Calculated properties

- gaseous Co(OMe), name: methoxocobalt: ωB97M-V//ωB97X-D3(BJ) (remark: not checked against measurements; spin-contaminated) VDE of the anion 1.25 eV